Computed values

Task: estimate the r2SCAN result for LiMnOs3 in Pbcm.
Answer: density 14.02 g cm⁻³, energy relative to competing phases 60 meV atom⁻¹, atomisation energy per atom 5.82 eV per atom and DOS at E$_{F}$ 0.56 per eV per atom

Q: What does r2SCAN give for CaScCH in #186?
A: The density is 2.55 g cm⁻³ and the atomisation energy per atom is 4.48 eV per atom.

Task: estimate the r2SCAN result for La$_{2}$MnIrN$_{4}$ in #14.
Answer: density 8.35 g cm⁻³, energy relative to competing phases 23 meV atom⁻¹, atomisation energy per atom 5.66 eV per atom and DOS at E$_{F}$ 0.10 per eV per atom

Task: estimate the r2SCAN result for CaAgCuCl$_{4}$ in #62.
Answer: density 3.36 g cm⁻³, energy relative to competing phases 49 meV atom⁻¹ and atomisation energy per atom 3.49 eV per atom